Relaxed structures from a DFT study of these cases:
- an O vacancy with added 2 H near the interface of amorphous HfO2 on amorphous SiO2
- an O vacancy near the interface of amorphous HfO2 on amorphous SiO2

They can include metastable forms and reference structures, such as a clean host or a free molecule. Learned potentials proposed many of the starting structures, and made any amorphous part.

A periodic cell (H2Hf40O149Si35, charge +2), relaxed in r2SCAN:
226
Lattice="11 0 0 0 11 0 0 0 24.3671" pbc="T T T"
O 6.99 3.694 0.076
Hf 7.992 7.372 0.11
Si 7.957 2.388 0.157
Hf 3.229 10.779 0.233
O 0.704 8.696 0.489
O 1.113 3.288 0.571
O 7.003 1.277 0.948
Hf 4.293 7.631 0.878
O 9.274 2.826 1.049
Hf 10.565 4.684 1.14
O 6.207 8.051 1.211
O 1.536 0.276 1.297
Hf 10.743 10.328 1.261
O 9.009 8.737 1.389
O 8.675 5.874 1.49
Hf 7.241 10.103 1.472
O 3.934 0.913 1.868
O 3.338 9.285 1.915
O 9.024 0.171 1.991
Hf 2.177 2.137 2.045
O 0.626 5.951 2.289
O 4.214 3.421 2.483
O 3.45 6.738 2.489
Hf 5.657 1.983 2.625
O 5.8 10.799 2.915
O 0.195 1.611 2.975
O 7.365 3.063 2.983
O 0.197 9.165 2.965
Hf 9.233 1.942 3.071
O 9.811 4.186 3.221
Hf 7.878 5.028 3.211
Hf 1.658 7.71 3.217
O 7.529 9.162 3.302
O 1.629 3.596 3.388
Hf 9.341 8.325 3.416
Hf 3.707 10.503 3.504
Hf 4.005 5.098 3.632
O 5.965 5.554 3.658
O 2.562 1.078 3.95
Hf 0.387 5.074 4.305
O 8.163 0.648 4.361
O 8.349 6.715 4.361
O 10.94 7.181 4.434
O 2.747 8.814 4.531
O 5.383 1.69 4.586
O 2.209 6.046 4.61
Hf 6.675 10.153 4.818
Hf 1.098 2.08 4.938
O 9.968 2.392 5.177
O 3.922 3.91 5.339
O 9.257 9.154 5.318
O 4.675 10.246 5.252
O 7.613 4.481 5.473
O 6.149 8.247 5.493
O 0.268 0.253 5.609
O 4.479 6.363 5.61
Hf 6.567 6.288 5.745
O 1.29 3.929 5.803
O 10.178 5.359 6.006
Hf 9.209 0.421 6.056
Hf 4.441 2.157 6.236
Hf 9.835 7.376 6.239
Hf 4.143 8.434 6.156
Hf 2.786 5.226 6.521
O 2.418 1.631 6.627
Hf 9.075 3.7 6.556
O 7.306 10.696 6.702
O 8.081 6.874 7.123
O 0.454 8.259 7.12
O 8.42 1.89 7.194
Hf 0.885 10.294 7.181
O 5.974 2.874 7.499
O 2.76 9.674 7.45
O 4.852 0.633 7.6
O 3.316 6.992 7.634
O 9.879 10.439 7.79
O 1.252 5.661 7.882
O 0.091 3.103 8.013
O 3.448 3.788 7.981
O 5.088 8.843 7.951
O 5.906 5.804 8.059
Hf 6.812 0.953 8.185
Hf 1.893 2.312 8.503
O 8.912 4.413 8.452
Hf 1.641 7.594 8.676
O 0.956 0.514 8.783
Hf 5.311 4.011 9.001
Hf 4.047 10.422 9.039
Hf 7.918 6.175 9.088
Hf 10.908 4.719 9.151
O 9.943 6.695 9.173
Hf 4.867 7.419 9.29
H 3.17 5.305 9.392
O 3.347 1.41 9.62
O 6.117 10.538 9.585
O 8.383 1.148 9.686
O 6.859 7.721 9.728
O 3.166 8.509 9.726
O 0.433 9.004 9.805
Hf 10.135 10.799 9.79
O 3.846 5.574 10.041
O 6.959 4.651 10.124
O 5.826 2.408 10.194
O 1.442 3.621 10.283
O 1.137 6.313 10.277
Hf 8.017 2.934 10.625
O 9.08 9.26 10.713
O 9.886 3.758 10.871
Hf 10.483 7.635 10.946
Hf 7.056 9.411 10.974
O 10.726 0.961 11.252
O 5.092 8.398 11.278
O 4.036 10.715 11.303
O 8.731 6.504 11.39
Hf 4.143 1.8 11.512
H 3.643 3.779 11.705
Hf 0.351 2.687 11.806
Hf 2.278 5.448 11.845
Si 4.203 9.392 12.235
O 7.278 10.896 12.216
O 2.278 1.745 12.438
O 7.834 2.452 12.465
O 0.861 7.001 12.476
O 7.251 8.113 12.841
Si 8.346 6.886 12.914
O 2.788 9.001 12.898
O 5.415 1.612 12.971
O 1.045 4.371 13.015
Si 6.985 1.211 13.104
O 3.498 6.194 13.175
O 9.706 7.641 13.433
O 5.227 9.651 13.492
O 0.35 2.325 13.934
O 7.829 5.742 13.89
Si 1.713 1.411 13.958
Si 0.202 7.164 13.965
Si 6.299 8.627 14.133
O 1.332 10.861 14.067
Si 2.051 9.437 14.291
O 9.555 3.942 14.504
Si 4.378 6.144 14.536
O 7.468 0.94 14.617
Si 0.186 4.15 14.562
O 5.555 7.279 14.579
O 4.969 4.635 14.654
O 0.903 8.392 14.704
O 0.222 5.826 14.793
O 2.814 1.86 15.01
Si 8.348 4.809 15.142
O 7.326 9.348 15.145
O 3.146 9.512 15.448
O 7.161 3.888 15.74
Si 7.857 10.817 15.696
O 3.555 6.419 15.912
O 0.728 3.777 16.042
Si 5.559 3.881 15.981
O 9.43 10.909 16.099
O 5.022 2.369 16.201
O 8.835 5.805 16.324
Si 3.509 1.881 16.482
O 0.516 1.287 16.947
Si 3.491 9.881 16.977
O 7.122 0.106 17.092
O 3.341 0.46 17.194
O 5.044 9.611 17.21
Si 1.043 2.81 17.294
O 4.977 4.678 17.276
Si 10.138 0.552 17.425
O 2.653 2.868 17.432
Si 4.233 6.12 17.372
O 5.444 7.125 17.695
Si 8.986 5.74 17.937
O 2.594 8.996 17.967
Si 6.265 10.179 18.075
O 9.272 1.697 18.195
O 8.95 4.213 18.409
O 10.296 6.543 18.428
O 3.117 6.405 18.506
O 7.073 8.888 18.622
O 10.364 10.413 18.554
O 0.345 3.239 18.69
O 7.744 6.379 18.691
Si 6.537 7.38 18.846
Si 9.77 2.997 19.033
Si 2.651 7.854 19.114
O 5.884 0.085 19.352
O 1.206 7.699 19.745
Si 10.684 7.22 19.846
Si 9.828 10.138 20.066
O 9.811 8.534 20.237
O 5.943 7.106 20.323
O 3.676 8.379 20.271
O 8.35 10.725 20.344
Si 6.901 0.401 20.567
O 9.515 2.856 20.631
O 7.059 1.992 20.735
O 10.481 6.14 21.052
O 10.826 10.885 21.12
Si 4.679 7.532 21.225
Si 8.191 2.792 21.565
O 3.825 6.266 21.748
O 7.639 4.262 21.94
O 6.211 10.837 21.911
O 5.301 8.414 22.456
Si 0.345 0.338 22.572
O 0.902 1.88 22.574
Si 10.619 6.587 22.608
O 0.988 7.522 22.562
O 5.093 4.212 22.734
O 2.487 4.127 22.798
Si 3.775 5.136 22.917
O 1.657 10.306 22.927
O 8.424 2.024 23.003
Si 6.058 9.728 23.037
Si 6.602 4.613 23.142
O 9.362 7.447 23.098
Si 1.861 2.813 23.506
Si 1.529 8.694 23.492
O 6.739 6.143 23.564
O 10.736 5.37 23.688
O 10.355 0.033 23.787
O 7.457 9.387 23.795
O 3.108 8.661 23.871
O 2.986 1.816 24.135
O 3.845 5.936 24.318
O 5.202 10.327 24.301

A periodic cell (H2Hf40O149Si35, charge +4), relaxed in HSE06:
226
Lattice="11 0 0 0 11 0 0 0 24.3671" pbc="T T T"
Si 7.954 2.337 0.161
O 7.015 3.693 0.168
Hf 3.208 10.695 0.243
O 0.706 8.614 0.43
O 1.138 3.247 0.535
O 7 1.216 0.929
Hf 4.306 7.57 0.855
O 9.275 2.785 1.033
Hf 10.613 4.649 1.037
O 8.75 5.774 1.166
O 6.22 8.036 1.205
Hf 10.736 10.218 1.2
O 1.506 0.207 1.332
O 8.983 8.658 1.373
Hf 7.244 10.034 1.475
O 3.933 0.804 1.869
O 3.351 9.216 1.911
O 9.063 0.13 1.983
Hf 2.212 2.092 2.009
O 0.552 5.947 2.289
O 4.168 3.271 2.374
O 3.389 6.655 2.434
Hf 5.65 1.879 2.594
Hf 7.794 4.901 2.698
O 0.165 9.049 2.932
O 5.825 10.749 2.942
O 0.225 1.719 3
O 7.371 2.929 2.951
Hf 9.24 1.887 3.055
O 9.726 4.177 3.122
Hf 1.656 7.638 3.193
O 1.754 3.659 3.341
O 7.584 9.168 3.318
O 5.88 5.353 3.396
Hf 9.329 8.221 3.417
Hf 3.831 4.93 3.501
Hf 3.719 10.439 3.507
O 8.192 6.502 3.922
O 2.589 1.05 3.954
Hf 0.283 5.042 4.254
O 8.236 0.583 4.415
O 10.889 7.125 4.508
O 2.787 8.741 4.485
O 5.407 1.65 4.587
O 2.138 6.004 4.581
Hf 1.097 2.075 4.885
Hf 6.727 10.108 4.86
O 9.904 2.412 5.218
O 3.82 3.834 5.258
Hf 6.571 6.196 5.265
O 4.703 10.172 5.264
O 6.172 8.188 5.414
O 9.152 8.919 5.385
O 0.248 0.242 5.504
O 4.489 6.262 5.482
O 7.3 4.344 5.566
O 1.183 3.901 5.787
O 10.022 5.286 5.891
Hf 4.195 8.279 6.049
Hf 9.236 0.511 6.131
Hf 4.44 2.158 6.184
Hf 9.899 7.323 6.346
Hf 8.869 3.737 6.467
Hf 2.724 5.175 6.461
O 2.36 1.533 6.605
O 7.377 10.685 6.772
O 7.998 6.657 6.944
O 0.368 8.499 7.138
Hf 1.149 10.497 7.084
O 8.373 1.926 7.266
O 2.766 9.334 7.277
O 5.896 2.801 7.558
O 3.314 6.818 7.647
O 4.708 0.663 7.696
O 1.037 5.814 7.732
O 3.443 3.765 7.833
O 5.071 8.703 7.911
O 10.338 10.94 7.9
Hf 6.758 0.946 8.253
O 5.744 5.686 8.283
O 0.475 3.053 8.436
O 9.024 4.323 8.47
Hf 1.623 7.662 8.533
Hf 2.218 2.264 8.587
O 2.093 0.251 8.818
Hf 3.949 10.172 8.848
Hf 7.77 6.054 8.872
Hf 5.201 3.833 9.146
O 9.755 6.738 9.113
Hf 10.987 4.79 9.213
Hf 4.839 7.254 9.272
O 6.041 10.445 9.546
O 8.454 1.031 9.681
O 6.899 7.671 9.713
O 3.131 8.385 9.705
O 0.347 9.102 9.781
Hf 10.168 10.841 9.869
O 3.736 2.452 9.973
O 6.152 2.211 10.141
O 6.998 4.529 10.104
O 1.022 6.511 10.229
Hf 8.221 2.935 10.45
O 4.066 5.524 10.529
O 1.546 4.09 10.723
O 0.199 1.18 10.794
Hf 10.331 7.694 10.81
O 8.995 9.398 10.839
O 9.985 3.833 10.904
Hf 6.962 9.353 10.926
O 5.083 8.312 11.223
O 3.875 10.589 11.171
H 4.582 5.6 11.344
Hf 4.581 1.452 11.457
O 8.79 6.638 11.643
Hf 0.463 2.791 11.881
Hf 1.964 5.684 11.944
O 6.572 0.211 12.028
Si 4.102 9.249 12.115
O 8.187 2.329 12.329
O 2.828 1.994 12.394
O 0.485 7.084 12.541
O 2.781 8.636 12.807
O 7.157 8.192 12.883
Si 7.139 1.349 13.035
O 5.669 2.23 13.114
Si 8.275 6.978 13.112
O 3.461 5.917 13.227
O 0.928 4.466 13.274
O 5.052 9.62 13.412
O 0.568 1.872 13.627
H 5.49 3.043 13.634
Si 2.11 1.47 13.787
O 2.266 10.885 13.843
O 7.686 5.746 13.957
O 9.436 7.735 13.955
Si 0.012 7.451 14.09
Si 6.118 8.625 14.131
Si 2.239 9.346 14.21
O 7.588 0.839 14.461
O 5.419 7.234 14.502
O 0.758 8.8 14.499
O 9.637 4.197 14.613
Si 4.353 5.994 14.571
O 5.051 4.51 14.725
Si 0.203 4.61 14.782
O 2.893 2.176 14.977
O 0.356 6.212 15.038
Si 8.292 4.882 15.217
O 7.103 9.367 15.159
O 3.163 9.078 15.483
Si 7.78 10.782 15.676
O 7.209 3.816 15.791
O 0.778 3.843 16.047
O 3.578 6.234 15.966
Si 5.616 3.818 16.13
O 9.326 10.833 16.14
O 5.037 2.324 16.33
O 8.693 5.897 16.395
Si 3.479 1.878 16.454
O 3.2 0.351 16.811
O 0.395 1.327 16.862
Si 3.431 9.776 16.927
O 6.962 0.199 16.982
Si 0.994 2.795 17.277
O 4.964 9.616 17.295
Si 10.066 0.559 17.413
O 5.05 4.645 17.391
Si 4.312 6.1 17.421
O 2.598 2.741 17.492
O 5.558 7.1 17.593
Si 8.943 5.768 17.994
O 2.545 9.031 18.026
Si 6.228 10.236 18.041
O 9.191 1.701 18.175
O 8.883 4.225 18.401
O 10.307 6.518 18.387
O 7.107 8.957 18.498
O 10.355 10.452 18.55
O 0.272 3.236 18.649
O 3.235 6.469 18.552
O 7.788 6.458 18.829
Si 6.57 7.46 18.8
Si 9.704 2.998 19.013
Si 2.653 7.877 19.156
O 5.901 0.118 19.336
O 1.203 7.64 19.715
Si 10.68 7.201 19.803
Si 9.828 10.128 20.053
O 5.898 7.259 20.243
O 9.817 8.522 20.184
O 3.592 8.4 20.377
O 8.351 10.713 20.356
Si 6.904 0.394 20.569
O 9.478 2.858 20.614
O 7.043 1.983 20.756
O 10.484 6.104 20.989
O 10.843 10.841 21.106
Si 4.667 7.537 21.229
Si 8.177 2.781 21.574
O 3.919 6.194 21.719
O 6.182 10.802 21.881
O 7.652 4.244 22.003
Si 0.371 0.289 22.549
Si 10.674 6.539 22.534
O 1.028 7.485 22.486
O 5.312 8.372 22.482
O 0.94 1.822 22.552
O 2.537 4.052 22.767
O 5.121 4.129 22.786
Si 3.811 5.076 22.895
O 1.675 10.253 22.918
O 8.396 2.001 23.007
O 9.413 7.397 23.022
Si 6.04 9.717 23.024
Si 6.607 4.581 23.193
Si 1.548 8.635 23.444
Si 1.894 2.754 23.48
O 10.844 5.329 23.602
O 6.698 6.117 23.591
O 7.455 9.389 23.765
O 10.373 10.984 23.757
O 3.114 8.601 23.868
O 2.976 1.75 24.173
O 3.844 5.886 24.29
Hf 8.012 7.394 24.34
O 5.184 10.3 24.286

A periodic cell (H2Hf40O149Si35, charge +3, net moment 1 μB), relaxed in HSE06:
226
Lattice="11 0 0 0 11 0 0 0 24.3671" pbc="T T T"
Si 7.961 2.319 0.175
O 7.023 3.68 0.182
Hf 3.22 10.677 0.27
O 0.701 8.599 0.428
O 1.151 3.233 0.548
O 7.007 1.197 0.929
Hf 4.312 7.547 0.88
O 9.278 2.77 1.047
Hf 10.623 4.639 1.052
O 8.763 5.749 1.155
O 6.226 8.02 1.204
Hf 10.745 10.188 1.237
O 1.52 0.178 1.374
O 8.998 8.633 1.381
Hf 7.261 10.015 1.486
O 3.927 0.791 1.901
O 3.392 9.204 1.924
O 9.067 0.108 1.993
Hf 2.21 2.083 2.039
O 0.538 5.934 2.307
O 4.152 3.251 2.404
O 3.393 6.632 2.455
Hf 5.643 1.859 2.612
Hf 7.794 4.864 2.679
O 5.845 10.72 2.932
O 0.223 1.69 3.01
O 7.372 2.896 2.966
O 0.171 8.999 2.952
Hf 9.236 1.859 3.078
O 9.724 4.148 3.13
Hf 1.664 7.594 3.248
O 1.732 3.638 3.346
O 7.604 9.125 3.317
O 5.885 5.299 3.4
Hf 9.341 8.166 3.456
Hf 3.733 10.421 3.526
Hf 3.826 4.915 3.555
O 8.19 6.446 3.905
O 2.607 1.041 4.038
Hf 0.267 5.019 4.284
O 8.242 0.551 4.424
O 2.782 8.732 4.512
O 5.354 1.604 4.571
O 2.136 5.973 4.588
O 10.896 7.084 4.56
Hf 1.055 2.054 4.908
Hf 6.748 10.048 4.86
O 9.875 2.375 5.244
O 4.728 10.116 5.247
O 3.761 3.793 5.295
Hf 6.579 6.139 5.274
O 0.2 0.194 5.446
O 6.183 8.134 5.419
O 9.159 8.849 5.404
O 4.49 6.215 5.472
O 7.303 4.29 5.61
O 1.156 3.884 5.776
O 9.985 5.237 5.925
Hf 4.296 2.058 6.146
Hf 4.223 8.243 6.083
Hf 9.223 0.46 6.157
Hf 9.921 7.268 6.424
Hf 8.862 3.678 6.517
Hf 2.708 5.129 6.525
O 2.233 1.495 6.677
O 7.41 10.618 6.736
O 7.973 6.641 6.907
Hf 1.21 10.486 6.987
O 0.37 8.539 7.14
O 2.795 9.307 7.277
O 8.363 1.861 7.355
O 5.689 2.764 7.441
O 4.695 0.507 7.556
O 0.986 5.905 7.616
O 3.344 6.802 7.651
O 5.086 8.711 7.942
O 10.416 10.961 7.909
O 3.25 3.781 7.973
Hf 6.616 0.959 8.132
O 0.334 3.13 8.248
O 5.705 5.654 8.28
O 8.914 4.31 8.516
Hf 1.675 7.699 8.484
O 2.014 0.148 8.802
Hf 2.005 2.229 8.77
Hf 7.699 6.039 8.828
Hf 3.968 10.207 8.927
O 9.75 6.749 8.992
Hf 10.962 4.82 9.114
Hf 5.136 3.757 9.198
Hf 4.859 7.267 9.297
O 6.158 10.502 9.526
O 6.926 7.647 9.681
O 3.167 8.407 9.705
O 3.797 2.124 9.768
O 6.476 2.22 9.766
O 0.555 9.046 9.824
Hf 10.6 10.834 9.836
O 8.898 1.079 10.097
O 1.041 6.471 10.136
O 6.887 4.67 10.221
O 0.648 1.42 10.495
Hf 8.152 3.146 10.491
O 1.567 4.034 10.58
O 3.972 5.597 10.562
O 9.182 9.377 10.598
Hf 10.354 7.663 10.72
H 8.367 0.667 10.833
O 10.006 3.966 10.849
Hf 7.119 9.362 10.858
O 5.154 8.458 11.159
O 3.942 10.753 11.165
H 4.581 5.507 11.311
O 8.844 6.643 11.616
Hf 4.21 1.781 11.696
Hf 0.381 2.878 11.842
Hf 2.016 5.679 11.83
O 7.457 10.998 11.994
Si 4.232 9.423 12.085
O 8.086 2.514 12.339
O 2.482 2.232 12.541
O 0.563 7.112 12.456
O 7.225 8.22 12.824
O 2.945 8.791 12.821
O 5.673 1.706 12.943
Si 7.234 1.283 12.975
Si 8.329 7.017 13.08
O 0.913 4.478 13.19
O 3.347 6.092 13.221
O 5.253 9.819 13.311
O 0.238 1.918 13.597
O 1.893 10.919 13.599
Si 1.759 1.484 13.85
O 9.52 7.77 13.884
O 7.681 5.847 13.956
Si 0.088 7.439 14.012
Si 6.21 8.738 14.056
Si 2.243 9.461 14.143
O 5.376 7.421 14.414
O 7.715 0.924 14.464
O 9.591 4.231 14.509
Si 4.306 6.184 14.518
O 0.88 8.717 14.518
O 4.986 4.715 14.638
Si 0.158 4.61 14.693
O 0.358 6.192 14.969
O 2.617 1.944 15.088
O 7.203 9.418 15.117
Si 8.257 4.9 15.161
O 3.188 9.502 15.42
Si 7.853 10.846 15.643
O 7.137 3.861 15.69
Si 5.531 3.906 15.949
O 3.566 6.451 15.934
O 0.696 3.829 15.97
O 4.913 2.422 16.137
O 9.387 10.84 16.168
O 8.711 5.842 16.385
Si 3.417 1.933 16.496
O 0.421 1.354 16.908
O 7.012 0.236 16.952
Si 3.475 9.906 16.961
O 3.291 0.484 17.151
O 5.016 9.647 17.237
Si 0.96 2.864 17.255
O 4.994 4.694 17.263
Si 10.098 0.565 17.446
Si 4.304 6.16 17.363
O 2.563 2.901 17.465
O 5.562 7.133 17.589
Si 8.925 5.744 17.986
O 2.6 9.022 17.965
Si 6.275 10.266 17.997
O 9.205 1.695 18.205
O 8.805 4.215 18.443
O 10.302 6.467 18.392
O 3.239 6.47 18.528
O 7.135 8.98 18.474
O 0.228 3.321 18.617
O 10.403 10.462 18.583
O 7.791 6.484 18.805
Si 6.579 7.492 18.783
Si 9.682 3.014 19.023
Si 2.663 7.883 19.115
O 5.941 0.131 19.307
O 1.198 7.668 19.653
Si 10.69 7.185 19.788
Si 9.849 10.111 20.069
O 5.911 7.293 20.231
O 9.821 8.502 20.174
O 3.583 8.389 20.36
O 8.375 10.705 20.363
Si 6.924 0.383 20.559
O 9.496 2.858 20.631
O 7.064 1.971 20.767
O 10.527 6.097 20.988
O 10.853 10.806 21.146
Si 4.669 7.537 21.213
Si 8.193 2.771 21.588
O 3.939 6.182 21.709
O 6.195 10.778 21.859
O 7.667 4.233 22.018
Si 10.699 6.531 22.538
O 1.048 7.487 22.481
O 5.301 8.37 22.474
Si 0.385 0.275 22.581
O 0.954 1.809 22.566
O 2.555 4.033 22.774
O 5.136 4.121 22.791
Si 3.824 5.069 22.892
O 1.695 10.245 22.942
O 8.409 1.99 23.019
O 9.427 7.379 23.016
Si 6.043 9.707 23.017
Si 6.62 4.572 23.206
Si 1.91 2.74 23.498
Si 1.561 8.625 23.458
O 10.874 5.327 23.613
O 6.71 6.108 23.601
O 7.455 9.372 23.763
O 10.395 10.979 23.795
O 3.122 8.584 23.894
O 2.984 1.732 24.194
O 3.849 5.878 24.286
Hf 8.033 7.385 24.345
O 5.186 10.309 24.267

A periodic cell (H2Hf40O149Si35, charge +2), relaxed in HSE06:
226
Lattice="11 0 0 0 11 0 0 0 24.3671" pbc="T T T"
Hf 8.032 7.415 0.001
Si 7.948 2.331 0.198
O 7.022 3.704 0.191
Hf 3.235 10.701 0.297
O 0.71 8.619 0.459
O 1.146 3.252 0.553
Hf 4.307 7.564 0.907
O 7 1.213 0.953
O 9.266 2.785 1.065
Hf 10.614 4.648 1.064
O 8.757 5.761 1.149
O 6.22 8.047 1.218
Hf 10.743 10.212 1.263
O 1.511 0.2 1.368
O 8.985 8.653 1.41
Hf 7.253 10.047 1.522
O 3.934 0.811 1.921
O 3.42 9.242 1.93
O 9.058 0.123 2.013
Hf 2.205 2.094 2.06
O 0.519 5.948 2.311
O 4.134 3.266 2.429
O 3.36 6.661 2.458
Hf 5.617 1.884 2.708
Hf 7.774 4.878 2.668
O 0.195 1.702 3.02
O 7.355 2.913 2.984
O 0.153 9.026 2.978
O 5.842 10.762 2.986
Hf 9.219 1.876 3.104
O 9.705 4.165 3.131
O 1.706 3.654 3.341
Hf 1.636 7.611 3.275
O 5.867 5.334 3.358
O 7.588 9.158 3.352
Hf 9.323 8.193 3.495
Hf 3.814 4.944 3.56
Hf 3.72 10.439 3.562
O 8.172 6.467 3.883
O 2.541 1.028 3.99
Hf 0.246 5.025 4.284
O 8.225 0.568 4.452
O 2.768 8.749 4.511
O 2.115 5.987 4.587
O 10.881 7.094 4.573
O 5.288 1.66 4.66
Hf 1.048 2.058 4.923
Hf 6.735 10.07 4.921
O 9.843 2.406 5.25
O 3.751 3.833 5.284
Hf 6.567 6.167 5.255
O 4.719 10.122 5.274
O 4.489 6.241 5.437
O 9.134 8.837 5.442
O 0.176 0.23 5.482
O 6.188 8.154 5.456
O 7.253 4.298 5.555
O 1.137 3.895 5.767
O 9.956 5.241 5.914
Hf 4.22 8.252 6.115
Hf 9.197 0.506 6.197
Hf 4.317 2.185 6.309
Hf 8.802 3.711 6.5
Hf 2.676 5.147 6.51
Hf 9.918 7.259 6.462
O 2.245 1.502 6.669
O 7.393 10.668 6.791
O 7.953 6.615 6.893
Hf 1.203 10.524 7.023
O 0.369 8.56 7.13
O 2.788 9.35 7.275
O 8.334 1.914 7.37
O 4.729 0.555 7.61
O 5.729 2.841 7.596
O 0.938 5.914 7.574
O 3.295 6.833 7.584
O 3.237 3.738 7.893
O 10.379 10.958 7.916
O 5.052 8.688 7.969
O 0.29 3.117 8.204
Hf 6.634 1.016 8.26
O 5.68 5.674 8.289
O 8.877 4.314 8.508
Hf 1.652 7.699 8.466
O 2.014 0.191 8.823
Hf 1.965 2.253 8.802
Hf 7.66 6.048 8.823
O 9.729 6.762 8.946
Hf 3.978 10.194 8.923
Hf 10.918 4.801 9.082
Hf 5.036 3.893 9.36
Hf 4.785 7.214 9.381
O 6.124 10.478 9.556
O 6.894 7.628 9.708
O 3.119 8.42 9.707
O 3.74 2.194 9.781
O 0.508 9.052 9.801
Hf 10.473 10.79 9.841
O 8.64 1.008 9.893
O 6.309 2.216 9.983
O 1.008 6.433 10.078
O 6.894 4.669 10.217
O 3.799 5.621 10.301
O 0.461 1.371 10.527
Hf 8.12 3.132 10.463
O 1.54 3.944 10.487
O 9.145 9.33 10.616
H 8.182 0.643 10.705
Hf 10.366 7.627 10.718
O 9.977 3.953 10.828
Hf 7.085 9.318 10.867
O 5.125 8.437 11.183
O 3.958 10.757 11.182
H 4.771 3.663 11.359
Hf 2.208 5.634 11.639
O 8.838 6.595 11.573
Hf 4.319 1.796 11.653
Hf 0.358 2.879 11.845
O 7.476 10.966 11.984
Si 4.232 9.431 12.102
O 8.179 2.449 12.302
O 2.524 2.146 12.447
O 0.637 7.096 12.376
O 7.242 8.19 12.82
O 2.942 8.805 12.82
Si 7.29 1.25 12.965
O 5.737 1.686 12.973
Si 8.355 6.987 13.043
O 0.981 4.437 13.142
O 3.363 6.082 13.181
O 5.274 9.797 13.323
O 0.294 1.888 13.588
Si 1.833 1.513 13.82
O 9.576 7.747 13.788
O 2.026 10.942 13.77
Si 0.152 7.414 13.917
O 7.727 5.835 13.956
Si 6.229 8.703 14.054
Si 2.274 9.429 14.174
O 7.791 0.883 14.448
O 5.4 7.386 14.409
O 9.647 4.215 14.459
Si 4.32 6.149 14.468
O 0.876 8.72 14.47
Si 0.227 4.6 14.631
O 5.021 4.691 14.617
O 0.405 6.184 14.901
O 2.674 2.139 15.008
Si 8.321 4.875 15.137
O 7.22 9.386 15.121
O 3.226 9.327 15.447
Si 7.875 10.816 15.639
O 7.185 3.852 15.675
Si 5.576 3.909 15.934
O 3.577 6.407 15.892
O 0.713 3.858 15.962
O 4.952 2.429 16.161
O 9.395 10.81 16.206
Si 3.428 1.97 16.429
O 8.793 5.798 16.371
O 7.007 0.234 16.924
O 0.416 1.376 16.883
Si 3.459 9.894 16.943
O 3.23 0.475 16.955
Si 0.972 2.881 17.233
O 5.052 4.72 17.245
Si 4.323 6.171 17.32
O 4.986 9.696 17.312
Si 10.115 0.578 17.451
O 2.575 2.883 17.457
O 5.559 7.177 17.552
Si 8.952 5.744 17.977
O 2.571 9.066 17.987
Si 6.279 10.301 18.008
O 9.219 1.707 18.215
O 10.318 6.474 18.41
O 8.815 4.231 18.486
O 3.253 6.494 18.483
O 7.127 9.008 18.49
O 0.244 3.33 18.605
O 10.45 10.496 18.601
O 7.796 6.513 18.734
Si 6.575 7.508 18.754
Si 9.704 3.023 19.035
Si 2.676 7.893 19.102
O 5.982 0.193 19.308
O 1.227 7.644 19.672
Si 10.709 7.194 19.802
Si 9.884 10.134 20.079
O 5.919 7.268 20.205
O 9.853 8.525 20.172
O 3.61 8.396 20.337
O 8.408 10.729 20.362
Si 6.962 0.416 20.565
O 9.531 2.867 20.648
O 7.099 2.003 20.777
O 10.525 6.121 21.011
Si 4.69 7.548 21.2
O 10.878 10.822 21.165
Si 8.225 2.795 21.609
O 3.948 6.205 21.717
O 6.232 10.805 21.859
O 7.699 4.259 22.035
O 5.327 8.402 22.44
O 1.046 7.513 22.505
Si 0.399 0.289 22.606
O 0.966 1.823 22.583
Si 10.697 6.557 22.561
O 2.572 4.05 22.786
O 5.157 4.148 22.778
Si 3.841 5.088 22.9
O 8.414 2.01 23.04
O 9.427 7.411 23.035
Si 6.057 9.733 23.015
O 1.706 10.26 22.964
Si 6.637 4.598 23.213
Si 1.92 2.76 23.516
Si 1.568 8.643 23.487
O 10.871 5.347 23.624
O 6.719 6.135 23.601
O 7.457 9.398 23.783
O 10.397 10.988 23.808
O 3.132 8.592 23.908
O 2.994 1.756 24.211
O 5.185 10.34 24.246
O 3.871 5.891 24.296
